Computed values

Within optPBE-vdW, Heusler MnPd2Ge is found to have a lowest optical phonon frequency at Γ (imaginary shown as negative) of 97.54 cm^-1.
VP4 (C2/m, #12) was studied in HSE06 hybrid DFT (remark: doubtful: it includes the strain energy of another functional's geometry), where its ΔEf equals -0.40 eV/atom.
Within MACE-MPA-0 (machine-learned potential), MoTa2W3 (P2/m) is found to have an atomic volume of 16.7 Å^3/atom.
Within r2SCAN meta-GGA, L12 MnNi3 (Pm-3m) (-1% uniaxial strain along [110]) is found to have a near-Fermi-level density of states (DOS, window half-width ≈ 0.2 eV) of 0.480 states/eV per atom, a mean magnitude of the group velocity on the Fermi surface of 4.670 10⁵ m/s, a spin polarization ratio near the Fermi energy of -24.02 %, a maximum spin magnetic moment on a single atom of 3.608 μB, an elastic strain energy of 1.005 meV/atom and an axial stress under uniaxial loading (tensile positive) of -2.926 GPa. Experimentally, unstrained MnNi3 (Pm-3m) has an ordered moment of 3.2 μB (for Mn, ordered alloy).
Rh2Zn4GeSi (P-6m2, #187) was studied in HSE06 hybrid DFT, where its atomic volume equals 14.9 Å^3/atom.
Within DFT-LDA, Si5C2Ge3 (R3m, #160) (at a pressure of 4 GPa) is found to have an atomic volume of 15.3 Å^3/atom.
H2Pb2SOI2 (Cm, #8) was studied in optPBE-vdW, where its conduction-band effective mass equals 0.38 m_e.
Within HSE03, CoPt8 (I4/mmm, #139) (biaxially strained by +0.75% in the (001) plane) is found to have a net magnetization of 0.52 μB/atom.
Within r2SCAN meta-GGA, HfZrGe (P4/nmm, #129) is found to have a ΔEf of -0.64 eV/atom.
NaF2H (P63/mmc, #194) was studied in HISS, where its calculated direct band gap equals 10.36 eV.
Within HSE06 hybrid DFT, Rb2GeClBr3 (Immm) is found to have a lattice parameter a of 5.255 angstrom, a b of 5.478 angstrom, a lattice constant c of 17.41 angstrom, a ρ of 3.438 g/cm3 and an avg. NN distance rNN of 2.933 angstrom.
Within r²SCAN+SOC, WRuAl2 (Amm2, #38) is found to have a calculated Eg of 0.00 eV.
Within DFT (PBEsol), RbHgInBr6 (P312) is found to have a conduction-band effective mass of 0.42 m_e.
Within r²SCAN+rVV10, LaCuGe3 (I4mm, #107) is found to have a calculated Eg of 0.00 eV.
kesterite Ag2ZnSnS4 was studied in HSE06 hybrid DFT, where its atomic volume equals 23.2 Å^3/atom.
Within WC+SOC, Au3In (Pmmn, #59) (-3% uniaxial deformation along [001]) is found to have a calculated Eg of 0.00 eV.